[r²SCAN+rVV10] tetragonal Zn2SiTe4 (I-42m), at a temperature of 300 K: frequency below which heat is carried (50%) = 32 cm-1, frequency below which heat is carried (90%) = 66 cm-1
[r²SCAN] α-BaZn2As2 (Pnma): mean static permittivity = 22.7, mean polar phonon = 21 meV, mean phonon = 16 meV
[r²SCAN] double perovskite Sr2TmRuO6, at a temperature of 300 K: lattice thermal conductivity = 3.4 W/(m K), isotopically pure lattice thermal conductivity = 3.4 W/(m K), lattice thermal conductivity in 100 nm grains = 2.6 W/(m K), lattice thermal diffusivity = 1.3 mm²/s, isochoric heat capacity = 2.51 MJ/(m³ K), heat capacity weighted anharmonic linewidth percent of frequency = 2.7
[r²SCAN+U] orthorhombic holmium orthoferrite (HoFeO3) (Pnma) (remark: without LO-TO splitting): top optical phonon = 654 cm-1
[r²SCAN] hexagonal Ca3Ir(CN)3 (P6_3/m): mean on site force constant (Ca) = 92 N/m, mean on site force constant (Ir) = 468 N/m, mean on site force constant (C) = 572 N/m, mean on site force constant (N) = 443 N/m
[r²SCAN + spin-orbit coupling] Cu2HfSeS2 (C2/m), holes (remark: The undoped crystal's own electrons and holes change the coefficient by 10 μV/K or more up to 10¹⁹ per cm³ at 900 K, and the second set's often at heavier doping and lower temperature too. Those values hang on the gap, and on giving electrons and holes the same relaxation time. r2SCAN usually makes a gap too narrow. HSE06 gives these bands a gap of 1.48 eV): highest power factor over relaxation time (300 K) = 10 ×10¹⁰ W/(m K² s), highest power factor over relaxation time (600 K) = 27 ×10¹⁰ W/(m K² s), highest power factor over relaxation time (900 K) = 41 ×10¹⁰ W/(m K² s)
[r²SCAN] Sm3CuSiS7 (P63), at 600 K: frequency below which heat is carried in 100 nm grains (50%) = 44 cm-1, frequency below which heat is carried in 100 nm grains (90%) = 116 cm-1
[r²SCAN and r²SCAN+rVV10] monoclinic Au2In2Se3S (C2) (remark: signs depend on the cell's orientation): ions' part of the Pockels coefficient (r61) = -2.82 pm/V, ions' part of the Pockels coefficient (r41) = 3.15 pm/V, ions' part of the Pockels coefficient (r12) = -0.75 pm/V, ions' part of the Pockels coefficient (r63) = 1.09 pm/V, ions' part of the Pockels coefficient (r52) = 0.50 pm/V, ions' part of the Pockels coefficient (r43) = -0.02 pm/V